According to hybrid DFT (HSE06), the complex formed by fluorine substituting for oxygen and strontium substituting for hafnium (F_O–Sr_Hf) in o-HfO₂ (Pca2₁) (charge 0, spin 1/2, on the O site with 3 Hf at a mean 2.10 Å, about C1 symmetry, nucleus: Hf with 7 O at 2.02 to 2.27 Å, 2.08 Å from the atom with the most spin) (remark: this charge is never the stable one; the electron may be partly the host's own; the isotropic part lacks core polarization) has a ¹⁷⁷Hf HFC principal value A_ii (lowest in magnitude) of -24.5 MHz, a ¹⁷⁷Hf A-tensor eigenvalue of intermediate magnitude of -26.0 MHz and a principal component of A(¹⁷⁷Hf) with the largest absolute value of -27.6 MHz.